Formula & Space group & Functional & Remark & Formation energy per atom [eV/atom] \\
\hline
CdZn4Se3Te2 & Imm2 & r2SCAN meta-GGA & doubtful: it includes the strain energy of another functional's geometry & -0.69 \\
Sc3RhGaAl2Sn2 & No. 38 & DFT (PBEsol) & - & -0.73 \\